Within vdW-DF2, the (100) facet of orthorhombic ordered CdSe$_{0.4}$Te$_{0.6}$ [Imm2, no. 44] (t$_{film}$ = 9.0 Å) (remark: doubtful: it includes the strain energy of another functional's geometry) is found to have a surface energy γ of 0.28 J/m².

The (110) surface of BaTiS4 [C2/c] (12.7 Å film) was studied in HSE06 (remark: doubtful: it includes the strain energy of another functional's geometry), where its surface energy γ equals 0.25 J/m².

The (100) facet of tetragonal Hg1 Na1 P1 S4 [I-4, no. 82] (t$_{film}$ = 12.7 Å) was studied in PET-OMat-S (machine-learned potential) (remark: doubtful: the cells may differ in a second way, such as a distortion that only some of them made, so their differences needn't come from the stated change), where its surface energy γ equals 0.08 J/m².

Within PBEsol, the (100) surface of MgCd2Hg2Se5 [I-4m2] (8.6 Å film) is found to have a surface energy γ of 0.30 J/m².